## TlSn2Cl5 (space group I4/mcm)
r2SCAN+rVV10 results
calculated minimum direct energy gap: 3.30 eV
calculated fundamental gap including spin–orbit effects: 3.12 eV